Simulation summary

## NiAs-type IrSn
DFT (r2SCAN) results
remark: without LO-TO splitting
maximum zone-center phonon frequency (no LO-TO splitting): 173 cm-1

## orthorhombic Ca-Rh-Ni-Zn compound Ca$_{2}$RhNiZn (Imm2), 9 GPa
DFT (r2SCAN) results
remark: without LO-TO splitting
maximum zone-center phonon frequency (no LO-TO splitting): 258 cm-1

## monoclinic lithium copper oxide (Li$_{5}$CuO$_{4}$) (C2/m), (100)-plane biaxial strain: -1.5%
hybrid DFT (HSE06) results
remark: without LO-TO splitting
maximum zone-center phonon frequency (no LO-TO splitting): 664 cm-1

## MnIr2 (Cmmm), +3.6% uniaxial strain along [010], other dimensions held
SevenNet-l3i5 (machine-learned potential) results
remark: without LO-TO splitting
maximum zone-center phonon frequency (no LO-TO splitting): 237 cm-1

## tetragonal Ga$_{4}$NP$_{2}$As (I$\bar{4}$2m), +1.8% shear, axes [110] and [001]
GFN1-xTB (tight binding) results
remark: without LO-TO splitting
maximum zone-center phonon frequency (no LO-TO splitting): 362 cm-1

## orthorhombic Cu$_{2}$ZnSiS$_{4}$ (Pmn2$_{1}$), (001)-plane biaxial strain: -0.75%
DFT (r2SCAN) results
remark: without LO-TO splitting
maximum zone-center phonon frequency (no LO-TO splitting): 523 cm-1

## hexagonal Sr-Pt compound SrPt$_{5}$ (P6/mmm)
CHGNet 0.3.0 (machine-learned potential) results
remark: without LO-TO splitting
maximum zone-center phonon frequency (no LO-TO splitting): 170 cm-1

## tetragonal Cs$_{2}$HfBr$_{5}$I (I4mm), +2% [110] uniaxial strain
DFT (PBEsol) results
remark: without LO-TO splitting
maximum zone-center phonon frequency (no LO-TO splitting): 195 cm-1